According to r2SCAN+rVV10, CsPbVS4 in P21/m has an atomic volume of 28.8 Å³ per atom.